We ran DFT (r2SCAN) on a (001)-oriented surface of V6InGa (space group P4/mmm) and found that its surface energy is 2.3 J/m2.

When Al2TeS5 (space group R-3m) is calculated with r2SCAN+rVV10, the volume is 21 Å³/atom.

When CoNi2Zn2P2S2 (space group R-3m) is calculated with r2SCAN+rVV10 (remark: the magnetic order is undecided), the net moment is 0.0 μB/atom.

When CaY2Po4 (space group P2/c) is calculated with hybrid DFT (HSE06), the calculated least direct gap is 1.20 eV.

When CaCu3HfTc3O12 (space group R-3) (transition: Curie) is calculated with HSE06 fit to orders, the Curie-Weiss temperature by the fit to orders in HSE06 is -587 K.

When Mn2FeWO6 (space group P1) is calculated with r2SCAN+U+rVV10, the energy of formation is -2.0 eV/atom.

When the (111) surface of Ta12W12Os5Au3 (space group Im-3) is calculated with DFT (r2SCAN), the surface energy is 3.1 J/m2.

We ran DFT (r2SCAN) on RuIrSe4 (space group Pnma) and found that its volume is 19 Å³/atom.

We ran DFT (r2SCAN) on LiAl2NbO6 (space group R3) and found that its shear modulus is 109 GPa and its Young's modulus is 273 GPa.

We ran r2SCAN+rVV10 on Mg5CrAs4 (space group Pm) and found that its largest atomic moment is 3.50 μB, its magnetisation is 0.23 T, its size of the spin polarisation at Fermi level is 100 % and its lead of parallel spins over the best other order is 14.8 meV per magnetic atom.

When Ca2NiH6 (space group I4/mmm) is calculated with DFT (r2SCAN), the energy of formation is -0.6 eV/atom.

When Ca2ThTe4 (space group Cmmm) is calculated with DFT (r2SCAN), the bulk modulus is 27 GPa.

When TiVN2 (space group Fd-3m) is calculated with DFT (r2SCAN), the density is 5.66 g/cm³, the cohesive energy is 6.35 eV/atom and the states at Fermi level is 0.274 per eV per atom.

We ran DFT (r2SCAN) on CaHfO (space group Pmmn) and found that its volume is 17 Å³/atom.

We ran hybrid DFT (HSE06) on CaB2O4 (space group P2_1) and found that its calculated least direct gap is 8.46 eV.

We ran r2SCAN+rVV10 on Ge2WO7 (space group C2) and found that its energy of formation is -2.0 eV/atom.